According to r2SCAN+rVV10//rev-vdW-DF2, SiCl$_{2}$F on Si-terminated RhSi(011) (MnP prototype, axes b < a < c) (remark: the same calculation in rev-vdW-DF2 missed its lab check; some starts fell apart, so it may be short-lived) has an E$_{f}$ (vs. HF(g), SiH$_{4}$(g), HCl(g), H$_{2}$(g)) of -4.27 eV.
At the optB88-vdW//rev-vdW-DF2 level, SiH$_{2}$OC(CH$_{3}$)(CHC(CH$_{3}$)(O)) on the (0001) surface of cobalt (remark: the same calculation in rev-vdW-DF2 missed its lab check) shows an E$_{f}$ (vs. CH$_{4}$(g), H$_{2}$O(g), SiH$_{4}$(g), H$_{2}$(g)) of 2.51 eV.
At the optB88-vdW//rev-vdW-DF2 level, Ru(0001) with adsorbed SiH$_{2}$F (remark: the same calculation in rev-vdW-DF2 missed its lab check; some starts fell apart, so it may be short-lived) shows an energy of formation from HF(g), SiH$_{4}$(g) and H$_{2}$(g) of -3.44 eV.
According to DFT-HSE06, missing O atom near the interface of amorphous Al$_{2}$O$_{3}$ with amorphous InGa$_{3}$Zn$_{2}$O$_{8}$ (distance to interface 1 = 2.4 Å, in a-InGa$_{3}$Zn$_{2}$O$_{8}$, neighbors 2 × Ga, 2 × Zn, E$_{F}$ − E$_{VBM}$(a-InGa$_{3}$Zn$_{2}$O$_{8}$) = 0, μ from the O$_{2}$ molecule) (remark: one site in one model; includes a wider rearrangement of the stack; not converged with the cell's size; a lower structure may be missing; not checked against measurements) has a formation energy (q = +2) of -1.54 eV.
At the DFT-HSE06 level, F interstitial in 1:1:2 (In:Ga:Zn) amorphous In-Ga-Zn oxide (at a site where it rests at charge -1 as a fluoride ion, with F bonded to In at 2.15 Å, In at 2.19 Å, Zn at 2.20 Å, In at 2.28 Å, Fermi level at the conduction band minimum, against ½F2) (remark: a learned potential made the glass; not checked against measurements; one site in one model) shows a defect formation energy, q = -1 of -2.55 eV.
According to DFT-r2SCAN, O interstitial in 1:3:6 (In:Ga:Zn) amorphous In-Ga-Zn oxide (site that forms a peroxide in charge state 0, with O–Zn bond lengths of 1.96 and 1.98 Å for one O and 2.01 and 2.07 Å for the other, E$_{F}$ at the CBM, referenced to ½O$_{2}$) (remark: a learned potential made the glass; not checked against measurements, and a related check on crystals missed; one site in one model; includes a lasting rearrangement of the glass) has a defect formation energy, q = 0 of 0.67 eV.
According to HSE06+D3(BJ), V_S near the a-Al$_{2}$O$_{3}$/1L-MoS$_{2}$ interface (1.5 Å into the monolayer MoS2 from interface 2, at a site bonded to 3 Mo, Fermi level at the VBM of monolayer MoS2, against orthorhombic S8) (remark: one site in one model; a nearby site is lower; a lower state of another sort isn't counted; a broken-symmetry spin state; not checked against measurements) has a formation energy (q = -1) of 4.92 eV.
According to HSE06 (relaxed in HSE06), one added water molecule (whole or as two hydroxyls) in amorphous In-Ga-Zn oxide (In:Ga:Zn = 1:1:4) (at a site beside a void where it rests at charge 0 as two hydroxyls, with O bonded to Zn at 2.06 Å, Zn at 2.07 Å, Zn at 2.14 Å, and O bonded to Ga at 2.02 Å, Zn at 2.03 Å, Zn at 2.24 Å, Fermi level at the conduction band minimum, against water vapour) (remark: a learned potential made the glass; not checked against measurements, and a related check on crystals missed; without dispersion; one site in one model) has a defect formation energy, q = 0 of -0.93 eV.
According to r2SCAN+rVV10//rev-vdW-DF2, CHNH2 adsorbed on Si/Ti-terminated C54-TiSi2(131) (axes a < b < c) (remark: the same calculation in rev-vdW-DF2 missed its lab check) has an energy of formation from CH$_{4}$(g), NH$_{3}$(g) and H$_{2}$(g) of 0.46 eV.
According to rev-vdW-DF2, CF3C(O)CC(CF3)O adsorbed on Ir(111) (remark: this method missed its lab check) has an E$_{f}$ (vs. H$_{2}$O(g), CH$_{4}$(g), HF(g), H$_{2}$(g)) of 8.97 eV.
According to optB88-vdW//rev-vdW-DF2, CH$_{2}$CHCH adsorbed on the Al/Ni-terminated NiAl(110) surface (remark: the same calculation in rev-vdW-DF2 missed its lab check) has an energy of formation from CH$_{4}$(g) and H$_{2}$(g) of 3.39 eV.
At the HISS level, C_i near the SiO$_{2}$/4H-SiC(11-20) interface (0.9 Å into the amorphous SiO2 from interface 1, bonded to 1 C + 2 Si at charge +2, bonded to 1 C + 2 Si at charge -2, Fermi level at the VBM of 4H-SiC, against graphite) (remark: one site in one model; not checked against measurements) shows a formation energy (q = +1) of 2.97 eV.